Sc₂Ru₂Al (space group Immm), (001) plane strained biaxially by +0.8%
functional: PBEsol
mean atomic volume: 17 Å3/atom

Cd2Al (space group Cmmm)
functional: PET-OMAD-S (machine-learned potential)
Voigt–Reuss–Hill shear modulus: 11.10 GPa
Hill-averaged Young's modulus: 31.39 GPa
Poisson's ratio (Voigt–Reuss–Hill average): 0.414
isotropic aggregate V_P: 3.274 km/s
polycrystalline transverse sound velocity: 1.256 km/s
θ_D^el: 156.8 K

SrSnO3 (space group R-3)
functional: HSEsol+SOC
calculated energy gap: 4.6 eV
observed: SrSnO3 (Pnma): band gap 4.16 eV

Ti₄TaCo₅ (space group P4/mmm)
functional: SevenNet-0 (machine-learned potential)
lowest optical phonon frequency at Γ (imaginary shown as negative): 29.82 cm-1